First-principles data

compound & space group & functional & remark & energy of mixing from Pb4Se3Te and Pb4S3Te in the Cmmm structure [meV/atom] \\
\hline
Pb$_{4}$SSe$_{2}$Te & #65 & MACE-MPA-0 (machine-learned potential) & doubtful: the cell and its end members may not have kept one structure & -8.484 \\